Calculated properties

## underdense amorphous InGaZnO4 of density 5.24 g/cm³, 9 non-hydroxyl O atoms (those within 4 Å of the defect) at interstitial H (charge +1; as a hydroxyl; nearest metals Zn at 2.5 Å, Zn at 2.6 Å, Ga at 3.3 Å, Zn at 3.4 Å and In at 3.4 Å)
r2SCAN results
remark: not checked against measurements; a learned potential made the glass; includes a lasting rearrangement of the glass; without the cell's charged background, about 0.2 eV higher per unit of positive charge
mean initial-state O 1s binding-energy shift (relative to the same atoms without the defect): -0.07 eV

## amorphous In-Zn-O with In:Zn = 1:2, O atom (bonded to 1 In and 3 Zn; 3.13 Å from the defect) at an O vacancy (charge 0; the missing O was bonded to 1 In and 2 Zn; nearest metals Zn at 1.6 Å, Zn at 1.6 Å, In at 1.9 Å, Zn at 3.3 Å and Zn at 3.4 Å)
LAK on r²SCAN geometries results
remark: such values missed their lab check; a learned potential made the glass; the sign means little, as η is near 1
quadrupole coupling C_Q of ¹⁷O: -2.86 MHz

## interstitial Fe impurity in hydrogenated silicon carbonitride dielectric (amorphous SiCN:H, [H] = 39 at.%), charge q = +2, E_F − E_VBM = E_g/2, mean of the per-cell minimum-energy sites
r²SCAN+rVV10 on r²SCAN geometries results
remark: not checked against measurements; the glass is a bond-switching model; the glass settled further in some cells
solution energy (against bulk Fe): 3.93 eV
solution energy (against a free Fe atom): -0.95 eV

## O vacancy near the HfO2/SiO2/Si0.75Ge0.25(001) interface (Si0.75Ge0.25 strained to Si), depth 1.3 Å into a-SiO2 above interface 1, the upper Si0.75Ge0.25(001) face, bonded to 2 Si
TASK results
remark: one site in one model; not converged with the cell's size; the same calculation in HSE06 missed its lab check
effective correlation energy U (charge +1): -1.31 eV

## monolayer SnSSe on monolayer PtSe2, Se-Sn-S from the bottom, in AbC BcA stacking, anion positions in capital letters, lowest plane first, strained to remove the lattice mismatch
rev-vdW-DF2 results
remark: not checked against measurements; sensitive to the choice of valence shells
energy relative to AbC AbC stacking: -3.29 meV per unit cell
interlayer spacing between the facing atomic planes: 2.898 Å

## clean Si(100)-p(2×2) surface with asymmetric dimers, adsorbed product of the step Ti(NMe2)4 → Ti(NMe2)3* + NMe2*, areal coverage of 0.85 per square nanometer
r²SCAN on r²SCAN+rVV10 geometries results
remark: the product may have lower forms
shift of the vacuum level by the adsorbate (relative to the adsorbate-free surface): -1.63 eV

## bare Cu(111) surface, C atom (bonded to 3 H and Si; one of 3 alike) of intact adsorbed SiMe3(OH), areal coverage of 1.14 per square nanometer
RPBE ΔSCF on r²SCAN+rVV10 geometries results
remark: not checked against measurements; the hole is probably overscreened in this small cell
core-level C 1s binding-energy shift (relative to C bonded to 3 H and Si in gaseous SiMe3(OH), after adding the adsorbate-free surface's work function): -0.89 eV

## Al on Si's site with added H near the interface of nitrided SiO2 on the polar faces of 4H-SiC, 0.5 Å into the 4H-SiC from interface 1 (4H-SiC Si face (0001), SiO2 nitrided)
HISS results
remark: one site in one model; shallow levels aren't counted; its depth differs with its charge
stable charge with the Fermi level at the VBM of 4H-SiC: 0.00 e
stable charge with the Fermi level at the CBM of 4H-SiC: -2 e

## gaseous Zr(OiPr)3, name: triisopropoxozirconium
binary-encounter-Bethe (BEB) theory on G0W0 levels//ωB97X-D3(BJ) results
remark: not checked against measurements
total electron-impact ionization cross section at 50 eV: 35.3 Å²
total electron-impact ionization cross section at 70 eV: 37.4 Å²
total electron-impact ionization cross section at 100 eV: 36.6 Å²
total electron-impact ionization cross section at 200 eV: 29.3 Å²
total electron-impact ionization cross section at 500 eV: 17.3 Å²
total electron-impact ionization cross section at 1000 eV: 10.5 Å²

## amorphous In-Ga-O with In:Ga = 1:5, Ga atom (bonded to 5 O; 3.62 Å from the defect) at an O vacancy holding one H (charge -1; as H on metal; the missing O was bonded to 1 In and 2 Ga; nearest metals Ga at 1.3 Å, Ga at 2.0 Å, In at 2.2 Å, Ga at 3.5 Å and Ga at 3.6 Å)
LAK on r²SCAN geometries results
remark: such values missed their lab check; a learned potential made the glass; metals trap two of the electrons, and in HSE06 such forms are almost never as stable as charge +1
quadrupole coupling C_Q of ⁷¹Ga: 13.3 MHz

## W diffusion along the Σ3 (110) twist grain boundary in bcc Mo
RPBE results
remark: the same calculation in r2SCAN missed its lab check
energy of the substitutional W above the most stable state of W there: 0.00 eV
energy of the pair of substitutional W and a vacancy on Mo sites above the most stable state of W there: 2.47 eV

## aqueous oxidation of the Si-P bond of SiH2(OH)-PH2 (a cluster model of phosphorus-doped silicon) by H2O2 with HF, 3 extra waters included explicitly, relative to the preassociated etchant at 1 M, multistep oxidation path
ωB97M-V/SMD//B3LYP-D4 results
remark: this method missed its lab check
electronic energy of the reactant complex relative to the separated reactants: -26.9 kJ/mol
electronic energy of the first transition state relative to the separated reactants (Si-O forms and 2 H transfers): 14.9 kJ/mol
electronic energy of the intermediate relative to the separated reactants (adduct): 0.7 kJ/mol
electronic energy of the second transition state relative to the separated reactants (P-O forms, Si-P breaks, O-O breaks and 3 H transfers): 52.5 kJ/mol
electronic energy of the product complex relative to the separated reactants: -470.1 kJ/mol

## α-In2Se3-type In2O3 monolayer, AbCaB form, metals in octahedral sites and middle anion centred, fixed polar-phase cell
LDA results
remark: not checked against measurements
energy relative to the polar form: -331.53 meV per 5-atom cell

## dissociation of adsorbed CH3OH into adsorbed CH3O and H on Ir(100)
r²SCAN+rVV10//rev-vdW-DF2 results
remark: not checked against measurements
reaction energy (each species adsorbed separately): -0.60 eV

## Rh(CH2CHCH2)(CO)2* → Rh(CH2CHCH2)(CO)* + CO* on NH/Rh(211) (NH precoverage = 7.5 nm⁻²), lateral cell area: 1.07 nm²
rev-vdW-DF2 results
remark: the layer rearranges into a higher form than its reference, and a lower one may exist; an earlier saddle may be higher
Rh-O distance in the transition state (breaking bond): 2.87 Å
magnitude of the transition state's imaginary frequency (rigid slab): 52 cm-1
net Bader charge on the adsorbate in the transition state: -0.70 e
zero-point correction to the forward barrier: -0.03 eV

## cubic Al3 Ga1 P4 in P-43m, S-for-P substitution (S(P)), chemically ordered alloy
DD-RSH-CAM + a hydrogenic model with r²SCAN's band mass results
remark: this method missed its lab check
transition level above valence band (+1/0): 2.31 eV
transition level below conduction band (+1/0): 0.15 eV

## the reaction SiH3Cl* → SiH2Cl* + H* on Si-terminated tetragonal MoSi2(112) precovered with 1.8 C6H6 per nm², 1.65 nm² cell
RPBE//rev-vdW-DF2 results
remark: an adsorbed state may be short-lived; DFT didn't follow the whole path
reverse activation barrier from the separately adsorbed products: 1.15 eV

## interstitial Li in amorphous Mo2C, relaxed from the largest voids, site-averaged
RPBE on r²SCAN geometries results
remark: not checked against measurements; a learned potential made the glass
solution energy (against bulk Li): 0.62 eV

## hexagonal O1 Zn1 in P63mc, B4 structure, biaxial tension with ε_xx = ε_yy and σ_zz = 0, z ⊥ (0001)
r2SCAN results
remark: not checked against measurements
ideal biaxial strength (first peak of the true stress): 10.2 GPa
engineering biaxial strain at the peak stress: 6 %
ratio of the ideal strength to the biaxial modulus: 0.045

## tetragonal Hf1 O4 Si1 in I41/amd, Al–Si complex (Al(Si)–Si(Hf)), charge -2, spin 1/2, about C1 symmetry, nucleus: Si with 3 O at 1.67 to 1.77 Å, part of the defect and with the most spin
HSE06 results
remark: the isotropic part lacks core polarization
isotropic ²⁹Si hyperfine coupling a: -2403 MHz
axial ²⁹Si hyperfine coupling b (A∥ = a + 2b): -53.9 MHz

## cubic Al1 Ir1 in Pm-3m, interstitial I atom (I(i)), in equilibrium with HI and H2 at 1 bar each, compound phases excluded
PBEsol on rescaled r²SCAN geometries results
remark: not checked against measurements; the real crystal is probably full of vacancies, unlike this ideal one; the small cell strains the interstitial, raising its energy
log10 of the solubility in I atoms per host atom (100 °C): -183.5
log10 of the solubility in I atoms per host atom (400 °C): -104.0
log10 of the solubility in I atoms per host atom (800 °C): -67.0

## 6-atom Mg cluster on the clean buckled-dimer Ge(100)-p(2×2) surface, most stable configuration found, no reaction with the surface
PBEsol results
remark: the same calculation in r2SCAN+rVV10 missed its lab check; an atom lies within the surface; a larger cell may hold a lower, longer shape; rests on an intact structure that is metastable against reacting with the surface; the flat form isn't level
binding energy per atom against isolated adatoms (positive if bound): 0.12 eV
energy per atom relative to the bulk metal: -0.19 eV
binding energy per atom against free atoms (positive if bound): 1.91 eV
energy to split into adsorbed clusters of 4 and 2 atoms: 0.29 eV
energy to split into adsorbed clusters of 3 and 3 atoms: 0.34 eV

## orthorhombic Mo1 N1 in Pnma, interstitial He atom (He(i)), p(He) = 1 bar, compound formation neglected
RPBE on rescaled r²SCAN geometries results
remark: not checked against measurements; the defect's cell may have distorted, which slightly raises its energy
log10 of the solubility in He atoms per host atom (100 °C): -71.1
log10 of the solubility in He atoms per host atom (400 °C): -42.6
log10 of the solubility in He atoms per host atom (800 °C): -29.3

## clean platinum (111) surface, ordered monolayer of the carboxylic acid C9H18O2 (R-COOH → RCOO* + ½ H2, R = octyl), grafting density 3.75 molecules/nm², 1 per simulation cell
BEEF-vdW on rev-vdW-DF2 geometries results
remark: not checked against measurements
reaction energy per molecule (from the uncoated surface and the gas, negative if favourable): -0.38 eV
work function of the uncoated surface: 5.92 eV

## corundum (Al2O3), interstitial Ni atom (Ni(i)), charge -1, spin 1/2, about C1 symmetry, nucleus: Al with 5 O at 1.79 to 2.15 Å and 1 Ni at 2.18 Å, 2.18 Å from the atom with the most spin
r²SCAN on HSE06 geometries results
remark: this charge is never the stable one; the isotropic part lacks core polarization
isotropic ²⁷Al hyperfine coupling a: 108 MHz
axial ²⁷Al hyperfine coupling b (A∥ = a + 2b): 3.03 MHz

## monoclinic hafnium(IV) oxide, Tc replacing Hf, charge -1, spin 1, about C1 symmetry, nucleus: Tc with 6 O at 2.00 to 2.23 Å, part of the defect and with the most spin
DD-PBE0 on HSE06 geometries results
remark: transition-metal guests' couplings missed their lab check; the orbital term is left out, and may be large
isotropic ⁹⁹Tc hyperfine coupling a: -356 MHz
axial ⁹⁹Tc hyperfine coupling b (A∥ = a + 2b): 76.7 MHz

## near-interface Si vacancy in Si3N4/Si(001), at a depth of 1.2 Å in the Si from interface 1
TASK results
remark: one site in one model; includes a wider rearrangement of the stack; the carrier is trapped on other atoms nearby; the same calculation in HSE06 missed its lab check
transition level above valence band of Si (-1/-2): 0.89 eV

## gas-phase dissociative electron attachment e⁻ + ScPhCl2 → ScCl2 + Ph⁻
CCSD(T)//ωB97X-D3(BJ) results
remark: not checked against measurements
thermochemical threshold energy at 0 K: 2.78 eV

## amorphous Ga-Zn-O with Ga:Zn = 5:1, Zn atom (bonded to 4 O at 1.86 to 2.06 Å), undefected host, quenched structure no. 4
HSE06 on r²SCAN geometries results
remark: such values missed their lab check; a learned potential made the glass
quadrupole coupling C_Q of ⁶⁷Zn: -29.9 MHz

## amorphous In-Ga-Zn-O (In:Ga:Zn = 2:3:1), H atom (of a hydroxyl; nearest O at 0.990 and 1.67 Å; its O has Ga at 1.89 Å (which has 5 O), In at 2.10 Å (6 O), Zn at 2.27 Å (5 O)) at interstitial H (charge +1; as a hydroxyl; nearest metals Ga at 2.4 Å, Ga at 2.5 Å, Ga at 2.6 Å, In at 2.8 Å and Zn at 2.8 Å)
r2SCAN results
remark: such values missed their lab check, which had only other elements; a learned potential made the glass
quadrupole coupling C_Q of ²H: 0.210 MHz
field-gradient asymmetry η: 0.04

## α-cristobalite SiO2(101) slab bearing 4.9 single silanols (≡Si-OH) per square nanometer of surface, band of the bend of OH bonded to Si (the higher in wavenumber of 2 such; one mode per cell) at the reacting site before the step O-Ru(EtCp)* + N2H4 → O-Ru(NHNH2)* + EtCpH (earlier: Ru(EtCp)(dmpd) binds at O-H and loses dmpd as Hdmpd; dmpd = 2,4-dimethylpentadienyl), A_cell = 1.6 nm²
PBEsol results
remark: such values missed their lab check in r2SCAN+rVV10; another conformer than in r2SCAN+rVV10
harmonic wavenumber: 1050 cm-1

## amorphous In-Ga-Zn oxide (In:Ga:Zn = 3:1:1), O atom (bonded to 2 In, 1 Ga and 1 Zn; 3.48 Å from the defect) at an O vacancy (charge 0; the missing O was bonded to 1 In and 2 Ga; nearest metals In at 1.4 Å, Ga at 1.8 Å, Ga at 2.3 Å, In at 3.5 Å and In at 3.5 Å)
HSE06 on r²SCAN geometries results
remark: such values missed their lab check; a learned potential made the glass; it may ionize in a larger cell
quadrupole coupling C_Q of ¹⁷O: 3.31 MHz